Computed values

a-Ga-Zn-O (cation ratio Ga:Zn = 5:1), O atom (bonded to 3 Ga; 2.90 Å from the defect) at an O vacancy with one H 2.2 Å away (charge -1; as H on metal; the missing O was bonded to 2 Ga and 1 Zn; the metals nearest to the vacant site are Ga at 1.4 Å, Ga at 1.6 Å, Zn at 2.4 Å, Ga at 2.7 Å and Zn at 3.1 Å) | HSE06 on r2SCAN geometries (remark: such values missed their lab check; a learned potential made the glass; metals trap two of the electrons) | quadrupole coupling C_Q of ¹⁷O: 6.54 MHz
amorphous In-Ga oxide (In:Ga = 1:1), O atom (bonded to 2 In and 1 Ga at 1.80 to 2.17 Å), defect-free, quenched sample 5 | r2SCAN (remark: such values missed their lab check; a learned potential made the glass) | quadrupole coupling C_Q of ¹⁷O: 4.32 MHz | field-gradient asymmetry η: 0.64
glassy Ga$_{2}$O$_{3}$, O atom (bonded to 3 Ga; 2.93 Å from the defect) at an O vacancy with one H 3.0 Å away (charge -1; as H on metal; the missing O was bonded to 3 Ga; the metals nearest to the vacant site are Ga at 1.0 Å, Ga at 1.8 Å, Ga at 2.5 Å, Ga at 3.0 Å and Ga at 3.2 Å) | LAK on r2SCAN geometries (remark: such values missed their lab check; a learned potential made the glass; metals trap two of the electrons; includes a lasting rearrangement of the glass) | quadrupole coupling C_Q of ¹⁷O: 3.91 MHz
amorphous In-Ga-Zn oxide (In:Ga:Zn = 5:1:6), O atom (bonded to 4 Zn; 3.17 Å from the defect) at an O vacancy holding one H (charge -1; as H on metal; the missing O was bonded to 2 In and 2 Zn; nearest metals Zn at 1.8 Å, In at 1.9 Å, In at 1.9 Å, Zn at 2.5 Å and Zn at 3.1 Å) | LAK on r2SCAN geometries (remark: such values missed their lab check; a learned potential made the glass; the structure isn't a minimum in HSE06; metals trap two of the electrons, and in HSE06 such forms are almost never as stable as charge +1) | quadrupole coupling C_Q of ¹⁷O: -1.84 MHz
a-In-Ga-O (cation ratio In:Ga = 2:1), O atom (neighbours Ga at 1.90 Å (which has 4 O), In at 2.06 Å (4 O), In at 2.16 Å (5 O); 2.0 Å from the defect) at an O vacancy holding one H (charge -1; as H on metal; the missing O was bonded to 3 In and 1 Ga; nearest metals In at 1.9 Å, Ga at 2.1 Å, In at 2.1 Å, In at 2.6 Å and In at 3.3 Å) | HSE06 on r2SCAN geometries (remark: such values missed their lab check; a learned potential made the glass; the structure isn't a minimum in HSE06; it may ionize in a larger cell; metals trap two of the electrons, and in HSE06 such forms are almost never as stable as charge +1; the sign means little, as η is near 1) | quadrupole coupling C_Q of ¹⁷O: -5.22 MHz | field-gradient asymmetry η: 0.96
amorphous In-Ga-Zn oxide (In:Ga:Zn = 3:1:2), O atom (bonded to 2 In and 2 Ga; 3.92 Å from the defect) at an O vacancy holding two H (charge +2; as one H on metal and a hydroxyl; the missing O was bonded to 4 In; nearest metals In at 2.1 Å, In at 2.3 Å, In at 2.3 Å, In at 2.6 Å and Ga at 3.5 Å) | r2SCAN (remark: such values missed their lab check; a learned potential made the glass) | quadrupole coupling C_Q of ¹⁷O: -2.36 MHz | field-gradient asymmetry η: 0.71
amorphous multicomponent oxide with In, Ga and Zn cations in a mole ratio of 10:1:1, O atom (bonded to 3 In and 1 Zn; 2.41 Å from the defect) at an O vacancy with one H 2.3 Å away (charge -1; as H on metal; the missing O was bonded to 3 In; the metals nearest to the vacant site are In at 1.5 Å, In at 1.9 Å, In at 2.3 Å, In at 3.1 Å and In at 3.5 Å) | LAK on r2SCAN geometries (remark: such values missed their lab check; a learned potential made the glass; it may ionize in a larger cell; metals trap two of the electrons, and in HSE06 such forms are almost never as stable as charge +1) | quadrupole coupling C_Q of ¹⁷O: -1.50 MHz
a-In-Zn-O (cation ratio In:Zn = 1:3), O atom (bonded to 1 In and 2 Zn; to 2 In and 2 Zn without the defect; 1.66 Å from the defect) at interstitial H (charge +1; as a hydroxyl; nearest metals Zn at 2.3 Å, Zn at 2.5 Å, In at 2.8 Å, In at 2.8 Å and In at 3.0 Å) | HSE06 on r2SCAN geometries (remark: such values missed their lab check; a learned potential made the glass; includes a lasting rearrangement of the glass) | quadrupole coupling C_Q of ¹⁷O: 3.86 MHz
amorphous multicomponent oxide with In, Ga and Zn cations in a mole ratio of 4:1:1, O atom (bonded to 4 In at 2.10 to 2.22 Å), non-defective cell, melt-quench realization 7 | r2SCAN (remark: such values missed their lab check; a learned potential made the glass; the sign means little, as η is near 1) | quadrupole coupling C_Q of ¹⁷O: -2.11 MHz | field-gradient asymmetry η: 0.95
amorphous In-Ga-Zn oxide (In:Ga:Zn = 2:3:1), O atom (bonded to 4 In at 2.11 to 2.32 Å), defect-free, quenched sample 5 | HSE06 on r2SCAN geometries (remark: such values missed their lab check; a learned potential made the glass) | quadrupole coupling C_Q of ¹⁷O: 4.62 MHz
a-In-Zn-O (cation ratio In:Zn = 2:1), O atom (neighbours In at 2.05 Å (which has 5 O), Zn at 2.05 Å (4 O), In at 2.08 Å (5 O); 2.72 Å from the defect) at an O vacancy with one H 3.7 Å away (charge -1; as H on metal; the missing O was bonded to 1 In and 2 Zn; the metals nearest to the vacant site are Zn at 1.7 Å, In at 1.8 Å, Zn at 1.8 Å, Zn at 3.0 Å and In at 3.4 Å) | HSE06 on r2SCAN geometries (remark: such values missed their lab check; a learned potential made the glass; it may ionize in a larger cell; metals trap two of the electrons, and in HSE06 such forms are almost never as stable as charge +1) | quadrupole coupling C_Q of ¹⁷O: -5.00 MHz | field-gradient asymmetry η: 0.37
amorphous In-Ga oxide (In:Ga = 1:2), O atom (bonded to 1 In and 2 Ga; 3.03 Å from the defect) at interstitial H (charge -1; as H on metal; nearest metals Ga at 1.7 Å, In at 1.9 Å, Ga at 3.1 Å, Ga at 3.2 Å and In at 3.2 Å) | LAK on r2SCAN geometries (remark: such values missed their lab check; a learned potential made the glass; usually not the lowest form at this charge; includes a lasting rearrangement of the glass) | quadrupole coupling C_Q of ¹⁷O: 4.03 MHz
a-In-Ga-O (cation ratio In:Ga = 3:1), O atom (bonded to 4 In; 3.53 Å from the defect) at interstitial H (charge -1; as a hydroxyl; nearest metals In at 2.6 Å, In at 2.6 Å, In at 3.0 Å, In at 3.0 Å and Ga at 3.2 Å) | r2SCAN (remark: such values missed their lab check; a learned potential made the glass; it may ionize in a larger cell; metals trap two of the electrons, and in HSE06 such forms are almost never as stable as charge +1; includes a lasting rearrangement of the glass) | quadrupole coupling C_Q of ¹⁷O: 3.55 MHz | field-gradient asymmetry η: 0.75
amorphous In-Ga-Zn oxide (In:Ga:Zn = 3:1:1), O atom (bonded to 1 In and 2 Ga; 2.60 Å from the defect) at interstitial H (charge -1; as a hydroxyl; nearest metals Ga at 2.6 Å, Ga at 2.7 Å, In at 2.7 Å, In at 2.8 Å and In at 3.2 Å) | LAK on r2SCAN geometries (remark: such values missed their lab check; a learned potential made the glass; metals trap two of the electrons, and in HSE06 such forms are almost never as stable as charge +1) | quadrupole coupling C_Q of ¹⁷O: 3.45 MHz
a-In-Ga-O (cation ratio In:Ga = 1:5), O atom (bonded to 1 In and 2 Ga at 1.86 to 2.09 Å), non-defective cell, melt-quench realization 3 | HSE06 on r2SCAN geometries (remark: such values missed their lab check; a learned potential made the glass) | quadrupole coupling C_Q of ¹⁷O: 7.14 MHz
amorphous multicomponent oxide with In, Ga and Zn cations in a mole ratio of 5:1:3, O atom (bonded to 3 In and 1 Ga; 3.03 Å from the defect) at interstitial H (charge +1; as a hydroxyl; nearest metals In at 2.6 Å, In at 2.6 Å, In at 2.7 Å, In at 2.7 Å and In at 2.8 Å) | HSE06 on r2SCAN geometries (remark: such values missed their lab check; a learned potential made the glass; the sign means little, as η is near 1) | quadrupole coupling C_Q of ¹⁷O: -1.97 MHz